| Formula | Space group | Method | Crystal density [g/cm³] | Energy above the convex hull of competing phases [meV atom⁻¹] | Cohesive energy [eV atom⁻¹] |
|---|---|---|---|---|---|
| Mg7Si3O13 | P-43n | r²SCAN+rVV10 | 2.67 | 132 | 5.78 |